Simulation summary

When Mn₄NiGa₅ (space group P4/mmm) (cell parameters taken from Mn₄NiAl₅) is calculated with r2SCAN, the magnetic moment per atom is 1.13 μB per atom.